| crystal | symmetry | measured | functional | remark | isotropic aggregate V_P [km/s] | transverse wave speed c_T in a polycrystalline solid [km/s] | Debye characteristic temperature from elastic data [K] |
|---|---|---|---|---|---|---|---|
| antifluorite Mg2C | - | - | PBEsol | - | 9.072 | 5.763 | 796.4 |
| C15 ZrV2 | - | Debye temperature 219 K (Laves phase, calorimetric) | PET-MAD-S 1.6 (machine-learned potential) | - | 4.792 | 2.163 | 283.9 |
| Cu4InSb | #216 | - | MACE-MPA-0 (machine-learned potential) | - | 3.744 | 1.799 | 240.5 |
| cubic ZrC | - | longitudinal speed of sound 8.24 km/s (298 K), Debye temperature 617 K (NaCl type, 298 K, diffraction, X-ray Debye-Waller factors) | PET-MAD-S 1.6 (machine-learned potential) | - | 8.011 | 4.887 | 680.4 |
| zinc-blende HgSe | - | Debye temperature 152 K (zinc blende, from elastic constants) | Stillinger-Weber (force field) | - | 3.050 | 1.510 | 165.9 |
| BaCo3Pb2 | #191 | - | HISS | doubtful: the cell isn't fully relaxed | 2.753 | 0.923 | 108.6 |
| galena (PbS) | Fm-3m | longitudinal speed of sound 3.77 km/s (galena, mean value for mineral), transverse speed of sound 1900 m/s (300 K, ultrasonic pulse-echo), Debye temperature 229 K (rock salt, 300 K) | PET-MAD-S 1.6 (machine-learned potential) | - | 3.548 | 1.927 | 213.9 |
| TaCo2Al | #225 | - | LDA | doubtful | 5.265 | 2.235 | 325.1 |